Computed values

With DFT (r2SCAN), we obtain for lithium borohydride (F-43m, #216) a ΔE_f of -0.3 eV per atom. When LiBH4 (Pnma) is measured, the formation enthalpy is -190.8 kJ/mol (298 K).